Calculated properties

Mg4SnC2Sb in P-6m2 by PET-OMAD-S (machine-learned potential) => E_form 0.32 eV/atom
Sc3In3BN7 in R3m by DFT (r2SCAN) => E_form -0.60 eV/atom
ZrIr2Ga in P4/mmm by LAK => E_form -0.82 eV/atom
Li2Ga2STe3 in C2 by MACE-MPA-0 (machine-learned potential) => E_form -0.73 eV/atom
BeAg2GeS4 in I-4 by DFT-PBEsol => E_form -0.46 eV/atom
Ir2ZnGa in P4/mmm by rev-vdW-DF2 => E_form -0.31 eV/atom
In2Al3P2As3 in R3m by DFT-PBEsol => E_form -0.34 eV/atom
Hf2MoPd in Fm-3m by DFT-PBEsol => E_form -0.43 eV/atom